Sn3ZnLa3 (C2/m)
functional: r²SCAN
remark: metallic, and in good metals electrons carry most of the heat
ratio of bulk modulus to shear modulus: 1.82
longitudinal sound velocity vL: 3.87 km/s
sound velocity vT (shear mode): 2.18 km/s
average sound velocity: 2.42 km/s
characteristic Debye temperature Θ: 234 K
theoretical minimum κL: 0.48 W/m·K

Lu2Ba3O6 (I4/mmm)
functional: r²SCAN
ratio of bulk modulus to shear modulus: 2.28
longitudinal sound velocity vL: 4.61 km/s
sound velocity vT (shear mode): 2.43 km/s
average sound velocity: 2.71 km/s
characteristic Debye temperature Θ: 308 K
theoretical minimum κL: 0.77 W/m·K

Ti4C3As (P63/mmc)
functional: r²SCAN
remark: metallic, and in good metals electrons carry most of the heat
ratio of bulk modulus to shear modulus: 1.82
longitudinal sound velocity vL: 8.31 km/s
sound velocity vT (shear mode): 4.68 km/s
average sound velocity: 5.20 km/s
characteristic Debye temperature Θ: 683 K
theoretical minimum κL: 1.9 W/m·K

Bi7Zr10 (P-31m)
functional: r²SCAN
remark: metallic, and in good metals electrons carry most of the heat
ratio of bulk modulus to shear modulus: 2.39
longitudinal sound velocity vL: 4.07 km/s
sound velocity vT (shear mode): 2.11 km/s
average sound velocity: 2.36 km/s
characteristic Debye temperature Θ: 244 K
theoretical minimum κL: 0.56 W/m·K

GaPtRuTi (I-4m2)
functional: r²SCAN
remark: metallic, and in good metals electrons carry most of the heat
ratio of bulk modulus to shear modulus: 2.29
longitudinal sound velocity vL: 5.45 km/s
sound velocity vT (shear mode): 2.87 km/s
average sound velocity: 3.21 km/s
characteristic Debye temperature Θ: 392 K
theoretical minimum κL: 1.1 W/m·K

GaAuAg2 (P4/mmm)
functional: r²SCAN
remark: metallic, and in good metals electrons carry most of the heat
ratio of bulk modulus to shear modulus: 5.95
longitudinal sound velocity vL: 3.34 km/s
sound velocity vT (shear mode): 1.24 km/s
average sound velocity: 1.41 km/s
characteristic Debye temperature Θ: 163 K
theoretical minimum κL: 0.49 W/m·K

Al2Mn2V3 (R-3m)
functional: r²SCAN
remark: metallic, and in good metals electrons carry most of the heat
ratio of bulk modulus to shear modulus: 1.21
longitudinal sound velocity vL: 6.64 km/s
sound velocity vT (shear mode): 4.16 km/s
average sound velocity: 4.59 km/s
characteristic Debye temperature Θ: 571 K
theoretical minimum κL: 1.5 W/m·K

InPr3O (Pm-3m)
functional: r²SCAN
remark: metallic, and in good metals electrons carry most of the heat
ratio of bulk modulus to shear modulus: 1.71
longitudinal sound velocity vL: 4.34 km/s
sound velocity vT (shear mode): 2.49 km/s
average sound velocity: 2.76 km/s
characteristic Debye temperature Θ: 280 K
theoretical minimum κL: 0.60 W/m·K

HfZrSi (Fmmm)
functional: r²SCAN
remark: metallic, and in good metals electrons carry most of the heat
ratio of bulk modulus to shear modulus: 1.36
longitudinal sound velocity vL: 5.64 km/s
sound velocity vT (shear mode): 3.44 km/s
average sound velocity: 3.80 km/s
characteristic Debye temperature Θ: 424 K
theoretical minimum κL: 0.98 W/m·K

Ga2CoZr2 (C2/m)
functional: r²SCAN
remark: metallic, and in good metals electrons carry most of the heat
ratio of bulk modulus to shear modulus: 1.97
longitudinal sound velocity vL: 5.36 km/s
sound velocity vT (shear mode): 2.95 km/s
average sound velocity: 3.29 km/s
characteristic Debye temperature Θ: 378 K
theoretical minimum κL: 0.94 W/m·K

pyrite-type rhodium dioxide
functional: r²SCAN
remark: metallic, and in good metals electrons carry most of the heat
ratio of bulk modulus to shear modulus: 1.91
longitudinal sound velocity vL: 7.84 km/s
sound velocity vT (shear mode): 4.35 km/s
average sound velocity: 4.85 km/s
characteristic Debye temperature Θ: 682 K
theoretical minimum κL: 2.1 W/m·K

NiY2Si (P21/m)
functional: r²SCAN
remark: metallic, and in good metals electrons carry most of the heat
ratio of bulk modulus to shear modulus: 1.91
longitudinal sound velocity vL: 5.19 km/s
sound velocity vT (shear mode): 2.88 km/s
average sound velocity: 3.21 km/s
characteristic Debye temperature Θ: 344 K
theoretical minimum κL: 0.79 W/m·K

IrCrF6 (R-3)
functional: r²SCAN+U
ratio of bulk modulus to shear modulus: 1.52
longitudinal sound velocity vL: 4.05 km/s
sound velocity vT (shear mode): 2.40 km/s
average sound velocity: 2.66 km/s
characteristic Debye temperature Θ: 347 K
theoretical minimum κL: 0.95 W/m·K

Al6HfSc (P4/mmm)
functional: r²SCAN
remark: metallic, and in good metals electrons carry most of the heat
ratio of bulk modulus to shear modulus: 1.37
longitudinal sound velocity vL: 6.57 km/s
sound velocity vT (shear mode): 4.00 km/s
average sound velocity: 4.42 km/s
characteristic Debye temperature Θ: 513 K
theoretical minimum κL: 1.2 W/m·K

Ni9FeY2 (Cmmm)
functional: r²SCAN
remark: metallic, and in good metals electrons carry most of the heat
ratio of bulk modulus to shear modulus: 2.11
longitudinal sound velocity vL: 5.77 km/s
sound velocity vT (shear mode): 3.11 km/s
average sound velocity: 3.47 km/s
characteristic Debye temperature Θ: 435 K
theoretical minimum κL: 1.2 W/m·K

Zr3AsN (Cmcm)
functional: r²SCAN
remark: metallic, and in good metals electrons carry most of the heat
ratio of bulk modulus to shear modulus: 1.77
longitudinal sound velocity vL: 6.42 km/s
sound velocity vT (shear mode): 3.65 km/s
average sound velocity: 4.05 km/s
characteristic Debye temperature Θ: 472 K
theoretical minimum κL: 1.2 W/m·K